Computed values

| compound | case | method | remark | result |
|---|---|---|---|---|
| SrZrO$_{3}$ perovskite (1 W_Zr + 1 Sr vacancy per 8 f.u.) | stress-free P1 cell, most stable ordering found, pseudocubic frame with a ≤ b ≤ c | PBEsol on r²SCAN+rVV10 geometries | not checked against measurements | average a-axis dynamical effective charge of strontium 2.47 e; bb component of the Born effective charge tensor averaged over Sr sites 2.50 e; site-averaged BEC of Sr along c 2.52 e; average a-axis dynamical effective charge of zirconium 6.06 e; bb component of the Born effective charge tensor averaged over Zr sites 6.00 e; site-averaged BEC of Zr along c 6.17 e |
| SrTiO$_{3}$/SrZrO$_{3}$ superlattice (perovskite structure, (110) orientation) | 2/2 superlattice, fully relaxed, space group Pc, pseudocubic axes with a ≤ b | PBEsol on r²SCAN+rVV10 geometries | not checked against measurements | average a-axis dynamical effective charge of strontium 2.51 e; bb component of the Born effective charge tensor averaged over Sr sites 2.51 e; site-averaged BEC of Sr along c 2.52 e; average a-axis dynamical effective charge of titanium 6.34 e; bb component of the Born effective charge tensor averaged over Ti sites 6.34 e; site-averaged BEC of Ti along c 5.44 e |
| perovskite SrTiO3 with 4 Ca for Sr and 4 Hf for Ti in 8 formula units | one quasi-random cell, stress-free, space group P1, pseudocubic axes a ≤ b ≤ c | PBEsol on r²SCAN+rVV10 geometries | not checked against measurements | average a-axis dynamical effective charge of strontium 2.48 e; bb component of the Born effective charge tensor averaged over Sr sites 2.49 e; site-averaged BEC of Sr along c 2.58 e; average a-axis dynamical effective charge of calcium 2.50 e; bb component of the Born effective charge tensor averaged over Ca sites 2.53 e; site-averaged BEC of Ca along c 2.43 e |